With HSE06 (partly with r²SCAN force constants) + T-matrix and Boltzmann transport, we obtain for gadolinium substituting for indium (GdIn) in bixbyite indium sesquioxide (C2-symmetric In site, neutral, 1e20 defects/cm³) (remark: the same calculation in r2SCAN missed its lab check) a lattice thermal conductivity κ$_{L}$ at 300 K in the mass-only approximation for defect scattering of 12.5 W/m·K and a lattice thermal conductivity at 300 K with defect scattering from force-constant changes only of 12.6 W/m·K.